DFT results

rev-vdW-DF2 run on nitrogen adatom on the (111) face of NiSi with both nickel and silicon in the terminating layer finished: shortest N–Si bond length between adsorbate and surface = 1.78 angstrom